Within DFT-LDA, a Bi2SnBa2(100) slab [No. 127] (d_slab = 8.4 Å) (remark: doubtful) is found to have a DOS near E_F (about ±0.2 eV) of 0.742 states/eV per atom. The (100) surface of CrB-type ScSi [Cmcm] (9.9 Å film) was studied in r2SCAN meta-GGA, where its DOS near E_F (about ±0.2 eV) equals 0.738 states/eV per atom. an AlY6Te2(10-10) slab [No. 189] (d_slab = 21.3 Å) was studied in DFT (PBEsol), where its DOS near E_F (about ±0.2 eV) equals 1.407 states/eV per atom. Within GAM, the (0001) surface of Bi3Se3O [P63/m] (9.0 Å film) is found to have a DOS near E_F (about ±0.2 eV) of 0.286 states/eV per atom. an In4PtMg(100) slab [No. 140] (d_slab = 3.4 Å) was studied in vdW-DF2 (remark: doubtful), where its DOS near E_F (about ±0.2 eV) equals 0.535 states/eV per atom. Within r2SCAN meta-GGA, an AgPt2Te3(0001) slab [No. 164] (d_slab = 15.5 Å) is found to have a DOS near E_F (about ±0.2 eV) of 0.122 states/eV per atom. a CuIrBa(100) slab [No. 12] (d_slab = 5.3 Å) was studied in r2SCAN+SOC, where its DOS near E_F (about ±0.2 eV) equals 0.335 states/eV per atom. a L21 GaFe2Ti(110) slab (d_slab = 4.1 Å) was studied in DFT-LDA, where its DOS near E_F (about ±0.2 eV) equals 1.114 states/eV per atom and its maximum site-projected spin moment equals 1.249 Bohr magnetons. a NiAuSb(110) slab [No. 216] (d_slab = 4.2 Å) was studied in DFT (PBEsol), where its DOS near E_F (about ±0.2 eV) equals 0.907 states/eV per atom. an In2Sc4O(001) slab [No. 139] (d_slab = 15.1 Å) was studied in DFT (PBEsol), where its DOS near E_F (about ±0.2 eV) equals 0.531 states/eV per atom. Within r2SCAN meta-GGA, a PtLaGe2(001) slab [No. 63] (d_slab = 8.8 Å) is found to have a DOS near E_F (about ±0.2 eV) of 0.444 states/eV per atom. a PdRhAs(10-10) slab [No. 189] (d_slab = 11.1 Å) was studied in DFT (PBEsol), where its DOS near E_F (about ±0.2 eV) equals 0.409 states/eV per atom. Within DFT (PBEsol), a slab model of the (0001) surface of AuCo2Sc4 (~14 Å thick, indexed on the ordered crystal's axes, outermost Sc replaced by Ti) (remark: doubtful) is found to have a DOS near E_F (about ±0.2 eV) of 0.677 states/eV per atom, a spin polarisation near the Fermi level of -1.97 % and a maximum site-projected spin moment of 0.616 Bohr magnetons. GaInAs2 [No. 166] was studied in HSE06 hybrid DFT, where its DOS near E_F (about ±0.2 eV) equals 0.484 states/eV per atom and its average Fermi velocity equals 8.128 10⁵ m/s. Within DFT (PBEsol), a Ti2Sm2O5S2(101) slab [No. 139] (d_slab = 7.5 Å) is found to have a DOS near E_F (about ±0.2 eV) of 1.339 states/eV per atom, a spin polarisation near the Fermi level of 99.86 % and a maximum site-projected spin moment of 5.108 Bohr magnetons. Within r2SCAN+D3(BJ)-ATM, an AlAgY(11-20) slab [No. 187] (d_slab = 4.6 Å) (remark: doubtful: the cells may differ in a second way, such as a distortion that only some of them made, so their differences needn't come from the stated change) is found to have a DOS near E_F (about ±0.2 eV) of 0.861 states/eV per atom. a WNb2(001) slab [No. 139] (d_slab = 14.6 Å) was studied in SG4, where its DOS near E_F (about ±0.2 eV) equals 1.095 states/eV per atom. Within r2SCAN-L, the (010) surface of Pd2Sn [Pnma] (8.7 Å film) is found to have a DOS near E_F (about ±0.2 eV) of 0.519 states/eV per atom. a Ga5CuCo4(110) slab [No. 123] (d_slab = 8.0 Å) was studied in r2SCAN meta-GGA, where its DOS near E_F (about ±0.2 eV) equals 0.462 states/eV per atom and its maximum site-projected spin moment equals 1.225 Bohr magnetons. Within r2SCAN+SOC, an Al2Y6N(111) slab [No. 225] (d_slab = 11.0 Å) is found to have a DOS near E_F (about ±0.2 eV) of 1.008 states/eV per atom. Within r2SCAN meta-GGA, a NiPdP(100) slab [No. 129] (d_slab = 3.6 Å) is found to have a DOS near E_F (about ±0.2 eV) of 0.586 states/eV per atom. Within DFT-LDA, an Ag2BaBSe4(100) slab [No. 121] (d_slab = 6.8 Å) is found to have a DOS near E_F (about ±0.2 eV) of 0.506 states/eV per atom. Au3Y2Ca [No. 123] was studied in r2SCAN meta-GGA, where its DOS near E_F (about ±0.2 eV) equals 0.640 states/eV per atom. Within r2SCAN+SOC, an AlCu2Ta(110) slab [No. 99] (d_slab = 4.0 Å) is found to have a DOS near E_F (about ±0.2 eV) of 0.688 states/eV per atom. The (101) surface of BaSr4Ca [P4/mmm] (13.3 Å film) was studied in rev-vdW-DF2, where its DOS near E_F (about ±0.2 eV) equals 1.395 states/eV per atom. The (100) surface of Au2CuIn [I4/mmm] (6.3 Å film) was studied in BEEF-vdW, where its DOS near E_F (about ±0.2 eV) equals 0.343 states/eV per atom. The (100) surface of CuGe2As3 [Imm2] (5.9 Å film) was studied in DFT-LDA, where its DOS near E_F (about ±0.2 eV) equals 0.409 states/eV per atom. Within DFT (PBEsol), a Co2MoTi3Si3(010) slab [No. 38] (d_slab = 21.5 Å) is found to have a DOS near E_F (about ±0.2 eV) of 0.690 states/eV per atom. BiPd7Te2 [No. 139] was studied in r2SCAN meta-GGA, where its DOS near E_F (about ±0.2 eV) equals 0.433 states/eV per atom. A slab model of the (110) surface of Ir4Cr (t_film ≈ 8 Å, surface ∥ parent {210}_cubic, outermost Ir → Co) was studied in DFT (PBEsol), where its DOS near E_F (about ±0.2 eV) equals 1.390 states/eV per atom, its spin polarisation near the Fermi level equals -4.96 % and its maximum site-projected spin moment equals 1.612 Bohr magnetons. Within DFT (PBEsol), a (110) film of MgY2Sc (about 7 Å thick, with Ag for the outermost Mg) is found to have a DOS near E_F (about ±0.2 eV) of 1.666 states/eV per atom. CuDyOSe [No. 129] was studied in OFR2 (remark: not the ground state), where its DOS near E_F (about ±0.2 eV) equals 0.984 states/eV per atom, its spin polarisation near the Fermi level equals -89.99 % and its maximum site-projected spin moment equals 4.711 Bohr magnetons.